DFT results

CBr4 phase II, pressurized to 6 GPa by vdW-DF2 -> calculated energy band gap 2.30 eV
trigonal LaTiNi2Ge2 (#164) by PET-OMat-S (machine-learned potential) -> K0 105 GPa